Computed values

| Formula | Space group | System | Theory | Remark | Result |
|---|---|---|---|---|---|
| Ru(0001), with a quarter layer of O in hcp hollows (2×2), after adsorbing 4.0 F per nm² | - | reaction 1/2 F2(g) → F(surface), 1.01 nm² cell | rev-vdW-DF2//r²SCAN+rVV10 | r2SCAN+rVV10 missed its lab check | mean energy change of the reaction on going from zero to this coverage -2.97 eV |
| reaction Rh(Cp)* + H* → Rh* + CpH* on Rh(111) | - | - | RPBE//rev-vdW-DF2 | the path may rise further; a lower path, on which other bonds change too, may exist; only an estimate, as no saddle converged | E_a relative to separately adsorbed reactants 1.91 eV |
| amorphous InGaZnO4 (cooled at 270 K/ps) | - | O atom (bonded to 1 In, 2 Ga and 1 Zn; 3.51 Å from the defect) at interstitial H (charge +1; as a hydroxyl; nearest metals Zn at 2.4 Å, Zn at 2.5 Å, Zn at 2.6 Å, Ga at 2.6 Å and In at 2.6 Å) | DFT (r2SCAN) | not checked against measurements; a learned potential made the glass; without the cell's charged background, about 0.2 eV higher per unit of positive charge; with the core hole its sign may differ | initial-state O 1s binding energy relative to the average for oxygen in the defect-free film 0.43 eV; initial-state O 1s core-level binding energy shift relative to the same atom in the defect-free structure 0.10 eV |
| a-SiO2 with a surface OH coverage of 4.1 per nm² | - | reaction Ru(PhEt)(Et-chd) → Ru(PhEt)* + Et-chd (Ru(PhEt)(Et-chd) = (1-ethyl-1,4-cyclohexadiene)(ethylbenzene)ruthenium) at a full inhibitor layer of bis(dimethylamino)dimethylsilane (bound by SiMe2(NMe2)2 + H* → SiC4H12N* + C2H7N; 2.1 per nm²), A = 1.45 nm², P = 10 Pa | transition-state theory on HSE06-D3(BJ)//r²SCAN+rVV10 | not checked against measurements; a spectator ligand has slipped on or left its metal; from a constrained structure, not a true saddle; one patch of a glass that a learned potential made; other bonds change too; the slab has a lower form; the true top may be higher; with estimated vibrations | log10(net TOF / s⁻¹) at 150 °C, without competing reactions -28.1; log10(net TOF / s⁻¹) at 250 °C, without competing reactions -23.2; log10(net TOF / s⁻¹) at 350 °C, without competing reactions -19.8 |
| a-HfO2 with a surface OH coverage of 6.7 per nm² | - | reaction [C2H5S]* + HfCl4 → Cl* + [C2H5S]HfCl3 at a full inhibitor layer of ethanethiol (bound by EtSH + OH* → C2H5S* + H2O; 3.3 per nm²), less one molecule per cell,, A = 1.19 nm², P = 10 Pa | transition-state theory on HSE06-D3(BJ)//r²SCAN+rVV10 | not checked against measurements; from a constrained structure, not a true saddle; in the adsorbed product the ligand only bridges to the surface; one patch of a glass that a learned potential made; the true top may be higher; with estimated vibrations | log10(net TOF / s⁻¹) at 150 °C, without competing reactions -7.5; log10(net TOF / s⁻¹) at 250 °C, without competing reactions -3.9; log10(net TOF / s⁻¹) at 350 °C, without competing reactions -0.1 |
| wurtzite Al0.67Sc0.33N with B on 4.17% of the cation sites | - | stress-free, one quasi-random Al30Sc16B2N48 cell | DFT (PBEsol) | not checked against measurements | a 3.271 Å; c-axis lattice parameter 4.894 Å |
| asymmetric Σ3 [1-10] tilt boundary with (11-1) and (-1-15) boundary planes in RhAl with the CsCl structure | - | - | DFT (r2SCAN) | not checked against measurements | work of separation of the interface 3.95 J/m^2 |
| an isolated pair of neutral Ti and Zr atoms | - | lowest electronic state found, head-on collision, by centre-of-mass energy | scalar-relativistic LDA | not checked against measurements | distance of closest approach r_0 at E = 1000 eV 0.571 Å; distance of closest approach r_0 at E = 3000 eV 0.3932 Å |
| silicon (Si) | - | complex of a substitutional Ga impurity and a substitutional Pt impurity, net spin moment: 0 μB for charge +1, 1 μB for charge 0 | DD-r²SCAN + one-dimensional multiphonon theory with HSE06 coupling | from an extrapolated curve; other routes probably dominate; such values missed their lab check badly, and real capture can be far faster | σ_n(T = 300 K) for direct multiphonon capture of an electron at a defect of charge +1 2.9e-24 cm² |
| Sc-doped polar orthorhombic ZrO2 (Pca2₁) with Sc on 6.25% of cation sites and charge-compensating vacancies on 1.56% of O sites | - | (001) thin film under +2% epitaxial strain, equal biaxial, one Zr30Sc2O63 SQS supercell, single-domain, Cartesian 1 along the longest lattice vector of the polar cell, 3 along +P with fluorite as the zero of polarization | DFT (r2SCAN) | not checked against measurements | effective piezoelectric coefficient d33,f of a clamped film along the film normal -5.64 pm/V |
| La/Ta co-doped tetragonal Hf0.5Zr0.5O2 (P42/nmc) with 12.5% La and 12.5% Ta on the cation sites | - | 0 GPa, Hf12Zr12La4Ta4O64 quasirandom supercell, single configuration | r²SCAN+rVV10 | the tetragonal cell is distorted, and is tetragonal only on average; the atoms moved further after the cell was relaxed, which leaves some stress | effective coordination number of lanthanum 7.8; average bond length l_av of La 2.429 Å; effective coordination number of hafnium 6.8; average bond length l_av of Hf 2.147 Å; effective coordination number of zirconium 6.5; average bond length l_av of Zr 2.147 Å |
| hexagonal niobium disilicide (NbSi2) | P6422 | (11-21) slab, outer planes as cut: NbSi/Si/Si/NbSi at depths of 0.0/0.1/1.5/1.6 Å | rev-vdW-DF2 | not checked against measurements | surface energy γ 2.66 J/m^2 |
| amorphous In-Ga-O with In:Ga = 1:1 | - | O atom (bonded to 3 In; 1.77 Å from the defect) at interstitial H (charge +1; as a hydroxyl; nearest metals Ga at 2.4 Å, In at 2.6 Å, In at 2.6 Å, In at 2.9 Å and In at 3.2 Å) | LAK on r²SCAN geometries | such values missed their lab check; a learned potential made the glass | ¹⁷O quadrupole coupling C_Q (eQV_zz/h) 3.98 MHz |
| bixbyite indium(III) oxide | Ia-3 | Bi dopant on an In site, In site in a shell of 6 O, mean radius 2.19 Å, charge states +2 and +1 with net moments of 0 μB and 1 μB respectively, the +2 state being metastable | DD-r²SCAN | such values missed their lab check | vertical photoionisation energy for electron release from charge state +1 2.41 eV |
| MgO (halite structure) | - | (001) film coherently strained to VN, space group I4/mmm, pseudocubic axes with a ≤ b | DFT (PBEsol) | not checked against measurements | lattice constant a 4.074 Å; b-axis lattice constant 4.074 Å; c-axis lattice constant 4.303 Å; V/f.u. 17.85 Å3 |
| HfZrO4 | Pc | Ca migration by the interstitial mechanism, an ordered alloy, path: the lowest for long-range travel along one line, charge +2 | DFT (r2SCAN) | depends on the cell's size; a rival form or path lies close; not checked against measurements | lowest eigenvalue of the saddle-point elastic dipole tensor relative to the orientation-averaged ground state (positive for lattice expansion) -3.5 eV; intermediate principal value of the saddle-point elastic dipole tensor relative to the orientation-averaged ground state (positive = expansive) -0.8 eV; highest principal value of the activation elastic dipole tensor (saddle point minus orientation-averaged ground state, positive for expansion) 15.2 eV |
| (0001) slab in vacuum with 10 cation layers cleaved from bulk wurtzite AlN (space group P6_3mc) | - | (2×2) surface cell of 33 Å², F⁻ added to the positive face and H⁺ to the negative face, 3 of each | one-shot HSE06 on r²SCAN+rVV10 orbitals and geometries | this method missed its lab check; sensitive to the arrangement of H; the k-mesh can miss a band edge | ionisation potential from the bulk valence band maximum at the positively polarised face 10.77 eV; depth of the bulk valence band maximum below the vacuum level of the negative polar face 4.25 eV |
| cubic molybdenum (Mo) | Im-3m | freestanding 2.23 nm thick membrane with (110) surface orientation, made, 10-atomic-layer-thick film | DFT (r2SCAN) | this method missed its lab check on elements' work functions | workfunction ϕ 4.57 eV |
| CoSi2(111) slab with one Cu atom substituted at the Co site 0.7 Å below its Si-terminated surface | - | - | rev-vdW-DF2 | - | height of Cu relative to the top atomic plane of the clean surface -0.45 Å; off-site displacement of Cu 0.23 Å; shortest Cu–Si distance 2.36 Å; partial charge on Cu from Bader analysis -0.53 e; maximum atomic displacement d_max in the host 0.14 Å |
| In-Ga-Zn oxide (amorphous, 4:1:1 metal atomic ratio) | - | O atom (neighbours Zn at 1.94 Å (which has 4 O), In at 2.11 Å (5 O), In at 2.17 Å (6 O), In at 2.17 Å (6 O); 2.59 Å from the defect) at interstitial H (charge 0; as H on metal; nearest metals Zn at 1.7 Å, In at 2.7 Å, In at 2.7 Å, In at 2.8 Å and In at 3.0 Å) | HSE06 on r²SCAN geometries | a learned potential made the glass; this form is never the stable one in HSE06 | s-orbital spin population in the atom's PAW sphere 0.003 electrons; p-projected spin density integrated over the atomic PAW sphere 0.047 electrons |
| O vacancy with added 2 H near the interface of Al2O3 on Si(001) | - | 0.2 Å into the amorphous Al2O3 from interface 1, the upper (001) face of Si against Al2O3 | DFT (r2SCAN) | one site in one model; not checked against measurements | −ΔE for the capture of 2 free H atoms, with q = 0 before and after capture 5.05 eV; binding energy (positive if bound) relative to 2 free H atoms (Fermi level at the VBM of Si) 5.05 eV; binding energy (positive if bound) relative to 2 free H atoms (Fermi level at mid-gap of Si) 5.05 eV; binding energy (positive if bound) relative to 2 free H atoms (Fermi level at the CBM of Si) 5.05 eV |
| polar orthorhombic (Pca21) ZrO2 with uncompensated vacancies on 3.12% of the O sites | - | stress-free, Zr32O62 cell, single domain, axis 1 the long one and 3 along the polarization as counted from fluorite | DFT (r2SCAN) | not checked against measurements | piezoelectric strain constant d33 -3.5 pm/V; piezoelectric strain constant d31 -2.7 pm/V; piezoelectric strain constant d32 -2.8 pm/V; piezoelectric strain constant d15 -3.2 pm/V; piezoelectric strain constant d24 8.4 pm/V; clamped-film piezoelectric coefficient d33,f along c -5.29 pm/V |
| an isolated pair of neutral P and Ge atoms | - | lowest electronic state found, spin-unrestricted | scalar-relativistic r²SCAN | - | net number of unpaired electrons at 0.2 Å 3; net number of unpaired electrons at 0.25 Å 3; net number of unpaired electrons at 0.3 Å 3; net number of unpaired electrons at 0.35 Å 3; net number of unpaired electrons at 0.4 Å 3; net number of unpaired electrons at 0.45 Å 1 |
| gas-phase dissociation SnMe2I⁻ → SnMeI⁻ + CH3 | - | - | ωB97M-V//ωB97X-D3(BJ) | not checked against measurements | ΔE_diss(0 K) 2.49 eV |
| cubic PtAl | P213 | freestanding 1.03 nm thick membrane with (110) surface orientation, made, 18-atomic-layer slab, Al-terminated on both sides, unrelaxed spacing of 0.65 Å to the subsurface Al/Pt layer, T = 300 K, transport along [1-10] | RPBE on rescaled r²SCAN geometries | not checked against measurements | conductance per unit width in the ballistic limit (Fermi energy shifted by -0.2 eV) 6.09 G₀/nm; conductance per unit width in the ballistic limit (Fermi energy shifted by -0.1 eV) 5.82 G₀/nm; conductance per unit width in the ballistic limit (Fermi energy shifted by +0.1 eV) 5.00 G₀/nm; conductance per unit width in the ballistic limit (Fermi energy shifted by +0.2 eV) 4.97 G₀/nm |
| surface reaction CH2C(C)CH2(ads) → CH2CC(ads) + CH2(ads) on Mo/N-terminated β-Mo2N(001) | - | - | r²SCAN+rVV10//rev-vdW-DF2 | not checked against measurements; the program warned about an electronic state | ΔE_rxn (species adsorbed separately) 0.28 eV |
| first transition state in the aqueous cleavage of the Si-N bond of SiF3-NHSiH3 (a cluster model of silicon nitride) by H3PO4 with H3O⁺ | - | 3 further explicit waters, etchant at 1 mol/L, its parts already together, associative path; at this point: Si-O forms | B3LYP-D4/C-PCM | - | Si–N_LG distance (LG: leaving group) 1.680 Å; magnitude of the imaginary frequency ν‡ 144 cm-1; length of the forming Si–O bond 2.247 Å; angle θ between the incipient bond and the bond to the leaving group (LG) 82 degrees |
| bulk MgF2 | P42/mnm | etch reaction MgF2(s) + TMEDA(g) → MgF2(TMEDA)(g) (TMEDA = tetramethylethylenediamine) | r²SCAN+rVV10 | - | overall reaction energy per atom removed 2.07 eV |
| clean TiN(100) | - | O atom (bonded to C and Si, and to Ti of the surface) of intact adsorbed SiMe3(OEt), at a coverage of 0.86/nm² | PBEsol ΔSCF on r²SCAN+rVV10 geometries | its lab check passed, but had no case like this; the hole is probably overscreened in this small cell | O 1s binding energy (referenced to the Fermi level, calibrated to one measured line) 533.91 eV |
| the aqueous cleavage of the Sn-O bond of Sn(OH)2F-OSn(OH)3 (a cluster model of SnO2) by water | - | 3 further explicit waters, in pure water, hydrolysis | ωB97M-V/SMD//B3LYP-D4 | this method missed its lab check; the change with temperature is unreliable; the metal has fewer neighbors than in many solids, so may react far more easily than its film; the metal may hold too few waters; ωB97M-V's barriers on metals are below measured ones; forms with a further bridge, which can be much lower, were left out | overall free-energy barrier ΔG‡ (80 °C, largest climb from the reactants or any earlier minimum) 45.1 kJ/mol; log₁₀(k_TST/s⁻¹) per bond (pure H₂O, 80 °C) 6.2; overall free-energy barrier ΔG‡ (160 °C, largest climb from the reactants or any earlier minimum) 46.3 kJ/mol; log₁₀(k_TST/s⁻¹) per bond (pure H₂O, 160 °C) 7.4 |
| In-Ga-Zn oxide (amorphous, 4:2:3 metal atomic ratio) | - | In atom (bonded to 5 O at 2.06 to 2.61 Å), no defects, quench #2 | DFT (r2SCAN) | such values missed their lab check, which had only other elements; a learned potential made the glass; the sign means little, as η is near 1 | ¹¹⁵In C_Q -138 MHz; quadrupolar asymmetry parameter η_Q 0.94 |
| trisilylamine adsorbed on θ-TaN(0001), with a full layer of NH in the places of the next N | - | associative (non-dissociative) adsorption at 1.12 nm⁻² | r²SCAN+rVV10 | an idealized termination | net atoms-in-molecules (Bader) charge on the adsorbate 0.00 e; ΔΦ 0.14 eV |